First-principles data

Task: estimate the r2SCAN+SOC result for the Ir-Pd compound IrPd3 (No. 139).
Answer: density of states within about 0.2 eV of the Fermi energy 1.327 states/eV per atom and ⟨vF⟩ 2.450 10⁵ m/s